Formula	Space group	System	Functional	Result	measured
Ge2Sc2S2Te3	Cm	at 3 GPa	r2SCAN	cell length a 12.54 Å; b-axis lattice constant 5.621 Å; lattice parameter c 8.845 Å; volumetric mass density 5.086 g/cc; ⟨d_NN⟩ 2.627 Å; minimum distance from Sc to its nearest neighbors 2.538 Å	-
fluorite-type AuGa₂	-	-	PBEsol	cell length a 6.083 Å; volumetric mass density 9.930 g/cc; ⟨d_NN⟩ 2.634 Å	a = 6.06 Å (C1 (fluorite or antifluorite type))
CoFe₂Rh	Cmcm	-	PBE	cell length a 5.863 Å; b-axis lattice constant 8.310 Å; lattice parameter c 4.126 Å; volumetric mass density 9.037 g/cc; ⟨d_NN⟩ 2.497 Å; minimum distance from Rh to its nearest neighbors 2.524 Å	-
K4NiCo2O6	C2/m	-	PBE+U	cell length a 9.072 Å; b-axis lattice constant 6.199 Å; lattice parameter c 7.994 Å; angle between the a and c axes of the conventional cell 90.40 degrees	-